| Compound | System | Theory | Remark | Isotropic ¹¹⁵In hyperfine coupling [MHz] | Principal ¹¹⁵In hyperfine value (smallest in size) [MHz] | Principal ¹¹⁵In hyperfine value (middle in size) [MHz] | Principal ¹¹⁵In hyperfine value (largest in size) [MHz] |
|---|---|---|---|---|---|---|---|
| amorphous InGaZnO4 | In atom (neighbours O at 2.07, 2.10, 2.11, 2.19 and 2.61 Å; H at 2.21 Å; nearest metal Ga at 3.21 Å; 2.21 Å from the defect) at interstitial H (charge 0; as H on metal; nearest metals Zn at 1.7 Å, In at 2.2 Å, Ga at 2.7 Å, Ga at 3.1 Å and Ga at 3.2 Å) | DFT-r2SCAN | a learned potential made the glass; the structure isn't a minimum in HSE06; this method's Ga and In couplings were 30 to 70% too small in two measured radicals; the isotropic part lacks core polarization; this form is never the stable one in HSE06 | -136 | -113 | -145 | -151 |
| amorphous InGaO_x (In/Ga = 1/2) | In atom (neighbours O at 2.08, 2.10, 2.11, 2.14 and 2.25 Å; nearest metal Ga at 2.98 Å; 4.78 Å from the defect) at an O vacancy holding two H (charge +1; as H2; the missing O was bonded to 4 Ga; nearest metals Ga at 1.9 Å, Ga at 2.2 Å, Ga at 2.3 Å, Ga at 2.3 Å and Ga at 3.3 Å) | HSE06 on r²SCAN geometries | not checked against measurements; a learned potential made the glass; this method's Ga and In couplings were 30 to 70% too small in two measured radicals; the isotropic part lacks core polarization; this form is never the stable one in HSE06 | 87.0 | 84.0 | 84.0 | 92.0 |
| amorphous mixed oxide of indium, gallium and zinc in the atomic proportions 1:1:2 | In atom (neighbours O at 2.04, 2.12, 2.20 and 2.27 Å; nearest metal Zn at 2.99 Å; 2.3 Å from the defect) with the most spin in its sphere at an O vacancy (charge +1; the missing O was bonded to 1 In and 2 Zn; nearest metals Zn at 2.0 Å, Zn at 2.3 Å, In at 2.3 Å, Ga at 3.3 Å and Ga at 3.5 Å) | DFT-r2SCAN | not checked against measurements; a learned potential made the glass; it may ionize in a larger cell; this method's Ga and In couplings were 30 to 70% too small in two measured radicals; the isotropic part lacks core polarization; this form is never the stable one in HSE06 | 2278 | 2239 | 2243 | 2351 |
| amorphous In-Ga-Zn oxide (In:Ga:Zn = 2:1:2) | In atom (neighbours O at 2.09, 2.15, 2.24, 2.26, 2.37 and 2.38 Å; nearest metal Ga at 3.11 Å; 5.3 Å from the defect) at an O vacancy (charge +1; the missing O was bonded to 1 In and 2 Ga; nearest metals Ga at 1.7 Å, Ga at 1.9 Å, In at 2.6 Å, Ga at 3.1 Å and Zn at 3.4 Å) | LAK on r²SCAN geometries | not checked against measurements; a learned potential made the glass; the isotropic part lacks core polarization; this form is never the stable one in HSE06 | 35.0 | 33.2 | 33.4 | 38.5 |
| amorphous mixed oxide of indium, gallium and zinc in the atomic proportions 2:1:1 | In atom (neighbours O at 2.02, 2.13, 2.16, 2.18 and 2.20 Å; H at 2.09 Å; nearest metal Zn at 2.88 Å; 2.09 Å from the defect) at an O vacancy holding two H (charge +1; as two H on metals; the missing O was bonded to 1 In, 1 Ga and 1 Zn; nearest metals Zn at 1.7 Å, Ga at 2.0 Å, In at 2.3 Å, Ga at 2.8 Å and Zn at 3.6 Å) | LAK on r²SCAN geometries | a learned potential made the glass; the structure isn't a minimum in HSE06; the isotropic part lacks core polarization; this form is never the stable one in HSE06 | -40.4 | -24.5 | -46.7 | -50.0 |
| amorphous In-Ga-Zn oxide (In:Ga:Zn = 4:1:1) | In atom (neighbours O at 2.03, 2.07, 2.11 and 2.13 Å; nearest metal Ga at 3.25 Å; 2.49 Å from the defect) at an O vacancy (charge +1; the missing O was bonded to 4 In; nearest metals In at 2.2 Å, In at 2.3 Å, In at 2.5 Å, In at 2.7 Å and Ga at 3.3 Å) | LAK on r²SCAN geometries | not checked against measurements; a learned potential made the glass; it may ionize in a larger cell; the isotropic part lacks core polarization; this form is never the stable one in HSE06 | 135 | 132 | 133 | 139 |
| amorphous mixed oxide of indium, gallium and zinc in the atomic proportions 5:1:6 | In atom (neighbours O at 2.02, 2.12, 2.14 and 2.39 Å; nearest metal Zn at 2.93 Å; 1.66 Å from the defect) with the most spin in its sphere at an O vacancy (charge +1; the missing O was bonded to 2 In and 2 Zn; nearest metals In at 1.7 Å, In at 2.1 Å, Zn at 2.4 Å, Zn at 2.7 Å and Zn at 2.9 Å) | DFT-r2SCAN | not checked against measurements; a learned potential made the glass; it may ionize in a larger cell; this method's Ga and In couplings were 30 to 70% too small in two measured radicals; the isotropic part lacks core polarization; this form is never the stable one in HSE06 | 3127 | 3051 | 3054 | 3276 |
| amorphous mixed oxide of indium, gallium and zinc in the atomic proportions 1:2:1 | In atom (neighbours O at 2.10, 2.14, 2.16 and 2.17 Å; nearest metal Ga at 2.98 Å; 1.85 Å from the defect) at an O vacancy (charge +1; the missing O was bonded to 1 In and 2 Ga; nearest metals Ga at 1.7 Å, In at 1.8 Å, Ga at 2.8 Å, Zn at 3.3 Å and Ga at 3.4 Å) | DFT-r2SCAN | not checked against measurements; a learned potential made the glass; this method's Ga and In couplings were 30 to 70% too small in two measured radicals; the isotropic part lacks core polarization; this form is never the stable one in HSE06 | 2250 | 2187 | 2188 | 2374 |